compound  case  theory  remark  Bader charge of N (ground state) [e]  Bader charge of N (with the core hole, counting its charge) [e]
β-Si3N4(0001) with 6.0 NH2 and 6.0 NH per nm²  surface N atom (bonded to H and Si, and to Hf of the adsorbate; accepting an H bond from N; 0.1 Å above the adsorbate-free surface's top heavy atom) beside the adsorbed product of the step N-Hf(NH2)(NMe2)2* + NH3 → N-Hf(NH2)2(NMe2)* + HNMe2 (earlier: Hf(NMe2)4 binds at N-H and loses NMe2 as HNMe2, then NH3 replaces the grafted group's NMe2 with NH2, releasing HNMe2), coverage 0.67 per nm²  r²SCAN on r²SCAN+rVV10 geometries  the product may have lower forms  -1.81  -1.47